DFT results

When β-silicon nitride (relaxed from P63) is calculated with CHGNet 0.3.0 (machine-learned potential), the relative energy E$_{rel}$ (reference: I$\bar{4}$3d structure) is -79.01 meV per atom.